{"formula": "Y6Sb2As3Te", "sg": "C2/m, #12", "xc": "r2SCAN+rVV10", "DOS at the Fermi level [per eV per atom]": 0.18}
{"formula": "CoRhPd2As2", "sg": "P-4m2, #115", "xc": "r2SCAN", "DOS at the Fermi level [per eV per atom]": 0.16}
{"formula": "ordered CaRh2Sb0.5As1.5", "sg": "P-4m2, #115", "xc": "r2SCAN", "DOS at the Fermi level [per eV per atom]": 0.49}
{"formula": "TmOsB4", "sg": "Pbam", "xc": "r2SCAN", "DOS at the Fermi level [per eV per atom]": 0.13}
{"formula": "Li15Ge4", "sg": "I-43d", "xc": "r2SCAN", "DOS at the Fermi level [per eV per atom]": 0.33}
{"formula": "TaNi2Pt", "sg": "Cmcm, #63", "xc": "r2SCAN", "DOS at the Fermi level [per eV per atom]": 0.49}
{"formula": "La6AuGe2", "sg": "Immm, #71", "xc": "r2SCAN", "DOS at the Fermi level [per eV per atom]": 0.94}
{"formula": "YbCo4P12", "sg": "Im-3", "xc": "r2SCAN", "DOS at the Fermi level [per eV per atom]": 0.47}
{"formula": "Mg3MnRh3", "sg": "R-3m, #166", "xc": "r2SCAN", "DOS at the Fermi level [per eV per atom]": 0.41}
{"formula": "Sc2Ni3Si5", "sg": "Cmc21", "xc": "r2SCAN", "DOS at the Fermi level [per eV per atom]": 0.26}
{"formula": "Sc8C3OS3", "sg": "R-3m", "xc": "r2SCAN", "DOS at the Fermi level [per eV per atom]": 0.35}
{"formula": "Sc2FeB6", "sg": "Pbam", "xc": "r2SCAN", "DOS at the Fermi level [per eV per atom]": 0.17}
{"formula": "Zr4InGeN2", "sg": "P-6m2, #187", "xc": "r2SCAN", "DOS at the Fermi level [per eV per atom]": 0.41}
{"formula": "Ca2Cu4GeSb3", "sg": "P-4m2, #115", "xc": "r2SCAN", "DOS at the Fermi level [per eV per atom]": 0.29}
{"formula": "MnHf3Se8", "sg": "R-3m, #166", "xc": "r2SCAN+rVV10", "DOS at the Fermi level [per eV per atom]": 0.16}
{"formula": "EuMo6S8", "sg": "P-1", "xc": "r2SCAN", "DOS at the Fermi level [per eV per atom]": 0.73}
{"formula": "SrPd2Al3", "sg": "Cmcm", "xc": "r2SCAN", "DOS at the Fermi level [per eV per atom]": 0.41}
{"formula": "La2GeP", "sg": "Cmcm, #63", "xc": "r2SCAN+rVV10", "DOS at the Fermi level [per eV per atom]": 0.39}
{"formula": "Zr6C3O2", "sg": "C2/m", "xc": "r2SCAN", "DOS at the Fermi level [per eV per atom]": 0.27}
{"formula": "ScPt5Ga", "sg": "P4/mmm, #123", "xc": "r2SCAN", "DOS at the Fermi level [per eV per atom]": 0.59}
{"formula": "Pd5HgAs", "sg": "P4/mmm", "xc": "r2SCAN", "DOS at the Fermi level [per eV per atom]": 0.35}
{"formula": "Mg4Co", "sg": "Ibam, #72", "xc": "r2SCAN", "DOS at the Fermi level [per eV per atom]": 0.36}
{"formula": "SrCu3Ge2", "sg": "C2/m, #12", "xc": "r2SCAN", "DOS at the Fermi level [per eV per atom]": 0.41}
{"formula": "Ni6In2C", "sg": "P4/mmm", "xc": "r2SCAN", "DOS at the Fermi level [per eV per atom]": 0.67}
{"formula": "Sr2Mg5Ga3", "sg": "Cmc2_1, #36", "xc": "r2SCAN", "DOS at the Fermi level [per eV per atom]": 0.41}
{"formula": "HfTiRu", "sg": "Imma, #74", "xc": "r2SCAN", "DOS at the Fermi level [per eV per atom]": 0.86}
{"formula": "Zr2V3Ge4", "sg": "Pnma, #62", "xc": "r2SCAN", "DOS at the Fermi level [per eV per atom]": 0.40}
{"formula": "BaCaNiZn", "sg": "R3m, #160", "xc": "r2SCAN+rVV10", "DOS at the Fermi level [per eV per atom]": 0.60}
{"formula": "Y4Ni3Ge", "sg": "Pmm2, #25", "xc": "r2SCAN", "DOS at the Fermi level [per eV per atom]": 0.72}
{"formula": "Zr2Pd9Te", "sg": "P4/mmm, #123", "xc": "r2SCAN", "DOS at the Fermi level [per eV per atom]": 0.47}
{"formula": "La2VN3", "sg": "Immm", "xc": "r2SCAN", "DOS at the Fermi level [per eV per atom]": 0.14}
{"formula": "WMo3Cr4", "sg": "Pmmm", "xc": "r2SCAN", "DOS at the Fermi level [per eV per atom]": 0.46}